Q: What does HISS give for a Si dangling bond (backed by three Si, a centre of the Pb family) near the interface of SiO2 on (001) silicon (model 3) (0.9 Å into the Si from interface 1, total charge 0, reaction: Si-H + HCl → Si-Cl + H2) (remark: one path at one site in one model; not checked against measurements)?
A: The forward barrier is 1.09 eV, the reverse barrier is 1.83 eV and the reaction energy (final less initial state) is -0.74 eV.